DFT results

[PBE] W6C5(010) surface (C2/m, monoclinic), 4.6 Å thick film (remark: doubtful: it includes the strain energy of another functional's geometry): specific surface energy = 2.8 J m⁻²